Computed values

Formula; Symmetry; Theory; Remark; Alloy formation enthalpy from the R-3m parent compounds Ba3Sr3Sn2O2 and Ba3Sr3Ge2O2 [meV per atom]
Ba3Sr3SnGeO2; R-3m, no. 166; GGA-PBEsol; doubtful: the cell and its end members may not have kept one structure; 2.852